Calculated properties

Compound	Symmetry	Theory	Remark	Electron effective mass [m_e]
BaCuO4	#2	DFT (PBEsol)	doubtful	2.21
KLi2VSe4	I-42m	WC	-	0.93
SrMg2Zr2O7	#44	DFT (PBEsol)	doubtful	0.84
LiBC4P4	#215	AK13	doubtful	2.08
ordered Sr0.5Ca0.5CO3	#148	r2SCAN meta-GGA	-	1.62
ordered In0.5Ga0.5Br3	#5	mTASK	-	1.56
ordered Mg0.25Zn0.75Se0.75Te0.25	#38	DFT (PBEsol)	-	0.12
CaAg2Se2	#164	DFT (PBEsol)	-	0.08